Within HSE06 + SOC, the In0.4375Al0.5625As0.5Sb0.5/InAs heterojunction on InAs(001) is found to have a conduction band discontinuity ΔE_c (positive if higher in InAs) of -0.966 eV, a valence band discontinuity ΔE_v (positive if higher in In0.4375Al0.5625As0.5Sb0.5) of 0.115 eV, a calculated energy gap of In0.4375Al0.5625As0.5Sb0.5 of 1.15 eV and a calculated energy gap of InAs of 0.300 eV.
Within HSE06 + SOC, AlAs0.9375P0.0625/Al0.75Ga0.25As on GaAs(001) is found to have a conduction band discontinuity ΔE_c (positive if higher in Al0.75Ga0.25As) of 0.157 eV, a valence band discontinuity ΔE_v (positive if higher in AlAs0.9375P0.0625) of -0.183 eV, a calculated energy gap of AlAs0.9375P0.0625 of 1.99 eV and a calculated energy gap of Al0.75Ga0.25As of 1.96 eV.
Within HSE06 + SOC, the Al0.4375In0.5625As/In0.8125Ga0.1875As0.4375Sb0.5625 heterojunction on InAs(110) is found to have a conduction band discontinuity ΔE_c (positive if higher in In0.8125Ga0.1875As0.4375Sb0.5625) of 0.0682 eV, a valence band discontinuity ΔE_v (positive if higher in Al0.4375In0.5625As) of -0.690 eV and a calculated energy gap of Al0.4375In0.5625As of 0.762 eV.
the Al0.3125Ga0.6875As0.9375Sb0.0625/AlAs heterojunction on In0.375Ga0.625As(001) was studied in HSE06 + SOC, where its conduction band discontinuity ΔE_c (positive if higher in AlAs) equals 0.0363 eV, its valence band discontinuity ΔE_v (positive if higher in Al0.3125Ga0.6875As0.9375Sb0.0625) equals 0.482 eV, its calculated energy gap of Al0.3125Ga0.6875As0.9375Sb0.0625 equals 1.23 eV and its calculated energy gap of AlAs equals 1.75 eV.
the GaAs/Al0.375Ga0.625As0.6875Sb0.3125 heterojunction on GaAs(001) was studied in HSE06 + SOC, where its conduction band discontinuity ΔE_c (positive if higher in Al0.375Ga0.625As0.6875Sb0.3125) equals 0.318 eV, its valence band discontinuity ΔE_v (positive if higher in GaAs) equals -0.298 eV, its calculated energy gap of GaAs equals 1.30 eV and its calculated energy gap of Al0.375Ga0.625As0.6875Sb0.3125 equals 1.32 eV.
In0.1875Ga0.8125As/Al0.125Ga0.875As0.875Sb0.125 on GaAs(001) was studied in HSE06 + SOC, where its conduction band discontinuity ΔE_c (positive if higher in Al0.125Ga0.875As0.875Sb0.125) equals 0.284 eV, its valence band discontinuity ΔE_v (positive if higher in In0.1875Ga0.8125As) equals -0.0663 eV, its calculated energy gap of In0.1875Ga0.8125As equals 1.03 eV and its calculated energy gap of Al0.125Ga0.875As0.875Sb0.125 equals 1.25 eV.
Within HSE06 + SOC, the Ga0.375Al0.625N/GaN heterojunction on GaN(0001) is found to have a conduction band discontinuity ΔE_c (positive if higher in GaN) of -0.726 eV, a calculated energy gap of Ga0.375Al0.625N of 4.31 eV and a calculated energy gap of GaN of 3.22 eV.
Within HSE06 + SOC, Zn0.5Mg0.5Se/Zn0.875Mg0.125Se on GaAs(001) is found to have a conduction band discontinuity ΔE_c (positive if higher in Zn0.875Mg0.125Se) of -0.167 eV, a valence band discontinuity ΔE_v (positive if higher in Zn0.5Mg0.5Se) of -0.282 eV, a calculated energy gap of Zn0.5Mg0.5Se of 2.87 eV and a calculated energy gap of Zn0.875Mg0.125Se of 2.42 eV.
Within a dielectric-dependent hybrid + SOC, β-Ga2O3/β-Al0.75In0.25GaO3 on β-Al0.25Ga1.75O3(−201) is found to have a conduction band discontinuity ΔE_c (positive if higher in β-Al0.75In0.25GaO3) of 0.518 eV, a calculated energy gap of β-Ga2O3 of 5.12 eV and a calculated energy gap of β-Al0.75In0.25GaO3 of 5.57 eV.
Within HSE06 + SOC, MgSe0.6875Te0.3125/CdS on MgSe0.6875Te0.3125(001) is found to have a conduction band discontinuity ΔE_c (positive if higher in CdS) of -1.23 eV, a valence band discontinuity ΔE_v (positive if higher in MgSe0.6875Te0.3125) of 0.278 eV, a calculated energy gap of MgSe0.6875Te0.3125 of 2.86 eV and a calculated energy gap of CdS of 1.91 eV.
Within HSE06 + SOC, Hg0.5Cd0.5Te/Hg0.5Zn0.25Mg0.25Te on CdTe(001) is found to have a conduction band discontinuity ΔE_c (positive if higher in Hg0.5Zn0.25Mg0.25Te) of 0.267 eV, a valence band discontinuity ΔE_v (positive if higher in Hg0.5Cd0.5Te) of 0.108 eV, a calculated energy gap of Hg0.5Cd0.5Te of 0.425 eV and a calculated energy gap of Hg0.5Zn0.25Mg0.25Te of 0.800 eV.
InP/InAs0.4375P0.5625 on InP(110) was studied in HSE06 + SOC, where its conduction band discontinuity ΔE_c (positive if higher in InAs0.4375P0.5625) equals -0.157 eV, its valence band discontinuity ΔE_v (positive if higher in InP) equals -0.308 eV, its calculated energy gap of InP equals 1.38 eV and its calculated energy gap of InAs0.4375P0.5625 equals 0.919 eV.
Within HSE06 + SOC, the Zn0.5Mg0.5S0.5Se0.25Te0.25/Mg0.125Zn0.875Se heterojunction on GaAs(001) is found to have a conduction band discontinuity ΔE_c (positive if higher in Mg0.125Zn0.875Se) of -0.251 eV, a valence band discontinuity ΔE_v (positive if higher in Zn0.5Mg0.5S0.5Se0.25Te0.25) of 0.163 eV, a calculated energy gap of Zn0.5Mg0.5S0.5Se0.25Te0.25 of 2.51 eV and a calculated energy gap of Mg0.125Zn0.875Se of 2.42 eV.
the Ge0.90625Si0.09375/Sn0.125Si0.875 heterojunction on Si0.25Ge0.75(001) was studied in HSE06 + SOC, where its conduction band discontinuity ΔE_c (positive if higher in Sn0.125Si0.875) equals -0.454 eV, its valence band discontinuity ΔE_v (positive if higher in Ge0.90625Si0.09375) equals 0.415 eV, its calculated energy gap of Ge0.90625Si0.09375 equals 0.806 eV and its calculated energy gap of Sn0.125Si0.875 equals 0.768 eV.
As measured, the interface of GaAs with Ga0.5Al0.5As has a valence band offset of 210 meV (in size, deduced from two-dimensional hole gas at modulation-doped heterojunction). Within HSE06 + SOC, the GaAs/Ga0.5Al0.5As heterojunction on GaAs(001) is found to have a conduction band discontinuity ΔE_c (positive if higher in Ga0.5Al0.5As) of 0.362 eV, a valence band discontinuity ΔE_v (positive if higher in GaAs) of 0.290 eV, a calculated energy gap of GaAs of 1.30 eV and a calculated energy gap of Ga0.5Al0.5As of 1.96 eV.
Within HSE06 + SOC, the Ga0.6875Al0.3125N/GaN heterojunction on GaN(0001) is found to have a conduction band discontinuity ΔE_c (positive if higher in GaN) of -0.333 eV, a calculated energy gap of Ga0.6875Al0.3125N of 3.80 eV and a calculated energy gap of GaN of 3.22 eV.